With PET-MAD-S 1.6 (machine-learned potential), we obtain for CuMg2Sr (Cmcm) a Debye temperature from elastic constants of 265.7 K.